ωB97M-V/SMD//B3LYP-D4 with no outer waters gives aqueous [Pt(C3H2O4)(OH)2(H2O)2] (octahedral, singlet, ligand bound by 2 carboxyl O; ligand, in any protonation state: malonate) a highest occupied orbital eigenvalue εH of -10.286 eV, a lowest virtual orbital energy εL (possibly a diffuse state) of -0.333 eV, an implicit solvation energy of -206.0 kJ/mol and a magnitude of the dipole moment of 16.45 D.